First-principles data

Calculations on intermetallic NbIr3 (No. 221) (under biaxial strain of +1.5% in the (001) plane) with SevenNet-l3i5 (machine-learned potential) yield an energy relative to the unstrained cell of 7.373 meV/atom and a mean in-plane stress, positive in tension of 4.995 GPa.
With LDA, we obtain for ordered GaTe0.75Se0.25 (No. 156) (shear strain of +0.75% between the [0001] and [11-20] directions) an energy relative to the unstrained cell of 0.050 meV/atom and a shear stress of 0.075 GPa.
With LDA, we obtain for rock-salt MgSe (Fm-3m) (-2.25% uniaxial strain along [111], other dimensions held) an energy relative to the unstrained cell of 4.485 meV/atom and a uniaxial stress, positive in tension of -3.045 GPa.
Calculations on Y2In2S (R-3m) (+1% biaxial strain in the (0001) plane) with PET-MAD-S 1.6 (machine-learned potential) yield an energy relative to the unstrained cell of 1.476 meV/atom and a mean in-plane stress, positive in tension of 0.856 GPa.
Calculations on Tl2ZrCl4IBr (Cm) (+4.5% biaxial strain in the (001) plane) with r2SCAN yield an energy relative to the unstrained cell of 8.616 meV/atom and a mean in-plane stress, positive in tension of 0.834 GPa.
Calculations on molybdenum ditelluride (MoTe2) (No. 187) ((0001) biaxial strain, ε∥ = +3%, ε⊥ = 0) with r²SCAN+rVV10 yield an energy relative to the unstrained cell of 20.89 meV/atom and a mean in-plane stress, positive in tension of 3.840 GPa.
Calculations on the indium gallium aluminum arsenide InGa2AlAs4 (No. 38) (-3% uniaxial strain parallel to [100]) with r2SCAN yield an energy relative to the unstrained cell of 7.674 meV/atom and a uniaxial stress, positive in tension of -3.447 GPa.
With PET-OMAD-S (machine-learned potential), we obtain for chromium tetraboride (CrB4) (No. 71) (under biaxial strain of -0.8% in the (001) plane) an energy relative to the unstrained cell of 1.759 meV/atom and a mean in-plane stress, positive in tension of -4.937 GPa.
Calculations on ordered AlP0.75As0.25 (No. 115) (under biaxial strain of -1% in the (001) plane) with MACE-MPA-0 (machine-learned potential) yield an energy relative to the unstrained cell of 1.524 meV/atom and a mean in-plane stress, positive in tension of -1.149 GPa.
Calculations on MgZnO2 (Cmmm) (+0.5% biaxial strain in the (001) plane) with PBEsol yield an energy relative to the unstrained cell of 0.093 meV/atom and a mean in-plane stress, positive in tension of 0.644 GPa.
Calculations on HRhS2 (No. 31) ((010) biaxial strain, ε∥ = +2%, ε⊥ = 0) with BEEF-vdW yield an energy relative to the unstrained cell of 6.316 meV/atom and a mean in-plane stress, positive in tension of 2.939 GPa.
Calculations on the tungsten aluminum oxide WAlO4 (No. 12) (under biaxial strain of +1% in the (010) plane) with r2SCAN yield an energy relative to the unstrained cell of 3.228 meV/atom and a mean in-plane stress, positive in tension of 5.149 GPa.
With HISS, we obtain for Au2HgGeTe4 (No. 121) (+1% uniaxial strain parallel to [100]) an energy relative to the unstrained cell of 0.352 meV/atom and a uniaxial stress, positive in tension of 0.364 GPa.
Calculations on CoPt8 (I4/mmm) (+1.5% biaxial strain in the (001) plane) with MEAM (force field) yield an energy relative to the unstrained cell of 4.503 meV/atom and a mean in-plane stress, positive in tension of 3.132 GPa.
Calculations on BeZnTe2 (P3m1) (-2.25% biaxial strain in the (0001) plane, other dimensions held) with r2SCAN yield an energy relative to the unstrained cell of 11.68 meV/atom and a mean in-plane stress, positive in tension of -3.328 GPa.
With r2SCAN, we obtain for Pb4SSe2Te (No. 123) (under biaxial strain of -0.5% in the (001) plane) an energy relative to the unstrained cell of 0.650 meV/atom and a mean in-plane stress, positive in tension of -0.698 GPa.